DFT results

HSE run on c-In2O3, N_O, charge -1 finished: shortest N–In interatomic distance = 2.09 Å, N–In stretching force constant for the nearest In atom = 10.2 eV/Å², 2nd to 3rd shortest N–In interatomic distance = 2.14 Å, bond-stretching force constant between nitrogen and each of its 2nd to 3rd closest indium atoms = 8.0 eV/Å², separation between nitrogen and its 4th closest neighboring indium atom = 2.15 Å, N–In stretching force constant for the 4th nearest In atom = 7.4 eV/Å²